Computed values

HSE gives Na5VS4 (Pbca) a formation energy of -1.2 eV per atom. r2SCAN+rVV10 predicts that Sn2S3 (R-3m) has a formation energy of -0.4 eV per atom. In the lab, Sn2S3 (Pnma) shows a formation enthalpy of -263.59 kJ/mol (298 K). rev-vdW-DF2 gives K2CaPb(CO3)2F2 (Pmm2) a formation energy of -2.2 eV per atom. r²SCAN gives KZn4As2P (P4/mmm) a formation energy of -0.4 eV per atom. r2SCAN+U predicts that SmCuO3 (Pnma) has a formation energy of -2.3 eV per atom. r²SCAN predicts that TlScS2 (P63/mmc) has a formation energy of -1.6 eV per atom. r2SCAN+rVV10 predicts that TlBiS4 (P4/nbm) has a formation energy of -0.3 eV per atom. r2SCAN+rVV10 predicts that YAsO3 (P21/c) has a formation energy of -2.7 eV per atom. r2SCAN+U predicts that Mn2TiO6 (Cm) has a formation energy of -2.3 eV per atom. r²SCAN gives ZnZrTa2O8 (P-1) a formation energy of -3.0 eV per atom. r²SCAN predicts that ordered Hf0.125Zr0.875N (Fm-3m) has a formation energy of -1.9 eV per atom. r²SCAN predicts that Cs2Sr2BiAsO6 (P21) has a formation energy of -2.0 eV per atom.